Computed values

amorphous oxide with a metal composition of In:Ga:Zn = 2:3:1, Ga atom (bonded to 4 O; 3.59 Å from the defect) at interstitial H (charge +1; as a hydroxyl; nearest metals Ga at 2.6 Å, In at 2.7 Å, In at 2.7 Å, Zn at 3.2 Å and Ga at 3.2 Å)
functional: r2SCAN
remark: such values missed their lab check; a learned potential made the glass; includes a lasting rearrangement of the glass
⁷¹Ga QCC (C_Q): 11.4 MHz
ηQ: 0.67

amorphous gallium-zinc oxide (1:1 Ga:Zn), Ga atom (bonded to 4 O at 1.81 to 1.89 Å) (the higher in coupling of 2 such), defect-free, quenched sample 6
functional: HSE06 on r²SCAN geometries
remark: such values missed their lab check; a learned potential made the glass
⁷¹Ga QCC (C_Q): -16.8 MHz

amorphous gallium-zinc oxide (5:1 Ga:Zn), Ga atom (bonded to 4 O at 1.83 to 1.91 Å), defect-free, quenched sample 3
functional: HSE06 on r²SCAN geometries
remark: such values missed their lab check; a learned potential made the glass
⁷¹Ga QCC (C_Q): 20.8 MHz

non-crystalline Ga2O3, Ga atom (neighbours O at 1.82, 1.85, 1.88 and 1.97 Å; nearest metal Ga at 2.82 Å; 2.32 Å from the defect) at an O vacancy (charge +2; the missing O was bonded to 4 Ga; nearest metals Ga at 2.1 Å, Ga at 2.1 Å, Ga at 2.3 Å, Ga at 2.4 Å and Ga at 3.1 Å)
functional: LAK on r²SCAN geometries
remark: such values missed their lab check; a learned potential made the glass
⁷¹Ga QCC (C_Q): 40.4 MHz
ηQ: 0.55

amorphous In-Ga-Zn oxide (In:Ga:Zn = 1:4:1), Ga atom (bonded to 5 O; to 4 O without the defect; 3.88 Å from the defect) at an O vacancy holding two H (charge 0; as two H on metals; the missing O was bonded to 3 Ga; nearest metals Ga at 2.1 Å, Ga at 2.3 Å, Ga at 2.9 Å, Zn at 3.0 Å and Ga at 3.2 Å)
functional: HSE06 on r²SCAN geometries
remark: such values missed their lab check; a learned potential made the glass; includes a lasting rearrangement of the glass
⁷¹Ga QCC (C_Q): -17.9 MHz

amorphous In-Ga oxide (In:Ga = 1:5), Ga atom (bonded to 4 O at 1.78 to 1.86 Å), defect-free, quenched sample 3
functional: HSE06 on r²SCAN geometries
remark: such values missed their lab check; a learned potential made the glass
⁷¹Ga QCC (C_Q): -17.5 MHz

amorphous gallium-zinc oxide (2:1 Ga:Zn), Ga atom (bonded to 4 O; 3.79 Å from the defect) at an O vacancy (charge +2; the missing O was bonded to 2 Ga and 1 Zn; nearest metals Zn at 2.2 Å, Ga at 2.7 Å, Ga at 3.3 Å, Ga at 3.5 Å and Zn at 3.5 Å)
functional: r2SCAN
remark: such values missed their lab check; a learned potential made the glass
⁷¹Ga QCC (C_Q): 22.4 MHz
ηQ: 0.86

amorphous In-Ga-Zn oxide (In:Ga:Zn = 1:2:1), Ga atom (bonded to 4 O; 3.42 Å from the defect) at an O vacancy with two H 2.2 and 4.7 Å away (charge +2; as one H on metal and a hydroxyl; the missing O was bonded to 2 In, 1 Ga and 1 Zn; the metals nearest to the vacant site are Zn at 2.0 Å, Ga at 2.1 Å, In at 2.5 Å, In at 2.9 Å and Ga at 3.2 Å)
functional: LAK on r²SCAN geometries
remark: such values missed their lab check; a learned potential made the glass
⁷¹Ga QCC (C_Q): 8.7 MHz

amorphous In-Ga-Zn oxide (In:Ga:Zn = 3:1:2), Ga atom (bonded to 4 O; 3.18 Å from the defect) at interstitial H (charge +1; as a hydroxyl; nearest metals Zn at 2.4 Å, Zn at 2.5 Å, Zn at 2.7 Å, Zn at 2.8 Å and Ga at 3.1 Å)
functional: LAK on r²SCAN geometries
remark: such values missed their lab check; a learned potential made the glass
⁷¹Ga QCC (C_Q): 22.7 MHz

amorphous In-Ga oxide (In:Ga = 1:2), Ga atom (bonded to 4 O at 1.82 to 1.91 Å) (the higher in coupling of 2 such), defect-free, quenched sample 3
functional: r2SCAN
remark: such values missed their lab check; a learned potential made the glass; the sign means little, as η is near 1
⁷¹Ga QCC (C_Q): 17.5 MHz
ηQ: 0.93